{"compound": "orthorhombic potassium aluminum ruthenium oxide (KAlRu₂O₆)", "space_group": "Imm2, No. 44", "system": "(001) in-plane biaxial strain of +0.5%", "method": "PBEsol", "remark": "doubtful: the average over energy may be far from the value at the Fermi level itself, and can even change the other way", "density of states within about 0.2 eV of the Fermi level [states/eV per atom]": 0.652}
{"compound": "Ce3Hg", "space_group": "I4/mmm", "method": "LDA", "density of states within about 0.2 eV of the Fermi level [states/eV per atom]": 3.745, "mean Fermi velocity [10⁵ m/s]": 1.471, "largest spin moment on one atom [μB]": 0.000}
{"compound": "WNbCN", "space_group": "P-6m2", "method": "r2SCAN", "density of states within about 0.2 eV of the Fermi level [states/eV per atom]": 0.433, "mean Fermi velocity [10⁵ m/s]": 5.116}
{"compound": "tetragonal potassium copper selenide (KCu₂Se₂)", "space_group": "I4/mmm, No. 139", "system": "under 1.5 GPa", "method": "r2SCAN", "density of states within about 0.2 eV of the Fermi level [states/eV per atom]": 0.562}
{"compound": "Ti2PdNiSi4", "space_group": "Pm", "system": "+6.75% shear strain between [010] and [001]", "method": "PBE", "density of states within about 0.2 eV of the Fermi level [states/eV per atom]": 0.331}
{"compound": "orthorhombic intermetallic SrAg₂Hg", "space_group": "Cmcm, No. 63", "system": "uniaxial strain ∥ [001]: +2.4%", "method": "LDA", "density of states within about 0.2 eV of the Fermi level [states/eV per atom]": 0.406}
{"compound": "trigonal vanadium tin sulfide (VSn₂S₆)", "space_group": "P3̄m1, No. 164", "method": "LDA", "density of states within about 0.2 eV of the Fermi level [states/eV per atom]": 0.305, "spin polarisation near the Fermi level [%]": 84.25, "largest spin moment on one atom [μB]": 1.393}
{"compound": "orthorhombic hafnium tantalum niobium silicide (HfTaNb₂Si₄)", "space_group": "Pmmm, No. 47", "method": "r2SCAN", "density of states within about 0.2 eV of the Fermi level [states/eV per atom]": 0.419}
{"compound": "orthorhombic intermetallic Fe₂PdPt₃Ni₂", "space_group": "Pmmm, No. 47", "method": "rVV10", "density of states within about 0.2 eV of the Fermi level [states/eV per atom]": 0.910, "spin polarisation near the Fermi level [%]": -57.71, "largest spin moment on one atom [μB]": 3.050}
{"compound": "trigonal In₂GaSeS₃", "space_group": "P3m1, No. 156", "method": "PBE+D3(BJ)", "density of states within about 0.2 eV of the Fermi level [states/eV per atom]": 0.427}
{"compound": "HfTaZrN3", "space_group": "P3m1", "method": "r2SCAN", "density of states within about 0.2 eV of the Fermi level [states/eV per atom]": 0.344}
{"compound": "monoclinic Ta₂Nb₂AsP₃", "space_group": "Cm, No. 8", "method": "PBEsol", "remark": "doubtful", "density of states within about 0.2 eV of the Fermi level [states/eV per atom]": 0.132}
{"compound": "Mn2PdNi5", "space_group": "Pmmm", "method": "PBE", "density of states within about 0.2 eV of the Fermi level [states/eV per atom]": 0.957, "spin polarisation near the Fermi level [%]": 3.80, "largest spin moment on one atom [μB]": 3.197}
{"compound": "monoclinic intermetallic CoNi₃Cu₂Sn₂", "space_group": "Pm, No. 6", "system": "(010) in-plane biaxial strain of +2.4%", "method": "PBE", "density of states within about 0.2 eV of the Fermi level [states/eV per atom]": 0.754, "spin polarisation near the Fermi level [%]": -23.21, "largest spin moment on one atom [μB]": 0.703}
{"compound": "PbTiCSn", "space_group": "Pmm2", "method": "LDA", "remark": "doubtful: the average over energy may be far from the value at the Fermi level itself, and can even change the other way", "density of states within about 0.2 eV of the Fermi level [states/eV per atom]": 0.589}
{"compound": "rock-salt SiC", "space_group": "Fm3̄m, No. 225", "method": "PBEsol", "density of states within about 0.2 eV of the Fermi level [states/eV per atom]": 0.120}